We ran GGA-PBE on RhRu2 (Cmcm, no. 63) and found that its crystallographic density D_x is 12.20 g/cm3, its formation energy with respect to competing phases is -4 meV per atom, its cohesive energy is 6.42 eV atom⁻¹ and its DOS at the Fermi level is 0.84 per eV per atom.
We ran r²SCAN on Pd2YSi2 (I4/mmm, no. 139) and found that its crystallographic density D_x is 7.01 g/cm3, its formation energy with respect to competing phases is -70 meV per atom, its cohesive energy is 5.31 eV atom⁻¹ and its DOS at the Fermi level is 0.42 per eV per atom.